| compound | space group | system | functional | remark | result |
|---|---|---|---|---|---|
| La4Fe4Si3Ge5 | Cm | - | r2SCAN | - | formation energy -0.50 eV/atom |
| KCNSe | Pbcm, No. 57 | (0 1 0) surface, d_slab = 10.0 Å | PBEsol | - | calculated band gap 3.66 eV |
| Sc-Hf-Ir compound Sc2HfIr9 | P4/mmm, No. 123 | point defect Hf_Ir^0 (site 2 of 4), 24-atom cell, chemical potentials of the pure elements | r2SCAN | - | formation energy -0.77 eV |
| Y-Sc-Pt-Ag compound YScPt2Ag2 | Pm, No. 6 | - | BEEF-vdW | - | density of states within about 0.4 eV of the Fermi level 0.510 states/eV per atom |
| TaW4Ge2Si8 | I4/mmm, No. 139 | point defect Al_Si (site 2 of 4), 12.5% Al-doped | SOGGA | - | density of states within about 0.4 eV of the Fermi level 0.239 states/eV per atom |
| Zn3Se2Te | I-4m2, No. 119 | (1 0 0) surface, d_slab = 4.1 Å | N12 | - | ionization potential 5.24 eV |
| Ta-Re-Ir compound Ta4Re3Ir | Pmmm, No. 47 | - | vdW-DF3-opt1 | - | density of states within about 0.4 eV of the Fermi level 0.641 states/eV per atom |
| palladium silver sulfide (PdAgS4) | P2/c, No. 13 | - | HISS | - | density of states within about 0.4 eV of the Fermi level 0.463 states/eV per atom |
| CaFeO2Cl | C2/m, No. 12 | - | r2SCAN | not the ground state | largest spin moment on one atom 3.925 μB |
| Bi2Sb4STe8 | P1, No. 1 | point defect In_Bi (next to 2 S and 4 Te), on 1 of 4 sublattice sites | PBEsol+D3(BJ) | doubtful: it includes the strain energy of another functional's geometry | substitution energy 0.13 eV |
| tantalum germanide (Ta3Ge2) | P4/mbm, No. 127 | (1 0 0) surface, d_slab = 13.6 Å | PBEsol | - | surface energy 2.26 J/m2 |
| Hg2Zn3Te5 | Cm | Ga substituting for Hg (site 1 of 2), 1 in 6 | PBEsol | - | calculated gap between filled and empty levels 0.000 eV |
| chromium manganese silicide (Cr5MnSi2) | P-4m2, No. 115 | - | r2SCAN | - | lattice constant a 4.462 Å; lattice constant c 4.471 Å |
| InLaGa | P-62m | - | WC | doubtful: it includes the strain energy of another functional's geometry | formation energy -0.57 eV/atom |
| ZrAgZn2 | P4/mmm | Al substituting for Zn, 1 in 16 | HISS | - | density of states within about 0.4 eV of the Fermi level 0.419 states/eV per atom |
| Au5Cu3 | P4/mmm | - | EAM (force field) | without LO-TO splitting | highest zone-center phonon 189 cm-1 |